Simulation summary

Re$_{4}$CoB (rhenium cobalt boride) (#97) by DFT (r2SCAN) -> heat of formation -0.02 eV atom⁻¹